Simulation summary

r2SCAN+rVV10 predicts that RbLi2PTe4 (I-42m) has a volume of 32 Å³ per atom.

r2SCAN+rVV10 predicts that sulvanite Cu3NbTe4 has an energy of formation of -0.1 eV per atom.

r²SCAN predicts that Sr2MgWO6 (I4/m) has a net moment of 0.0 μB per atom.

the study of doping limits (r2SCAN+rVV10, against HSE06's band edges) gives sodium dihydrogen phosphide (C2/c) a n-type doping limit below the conduction-band bottom of 0.96 eV.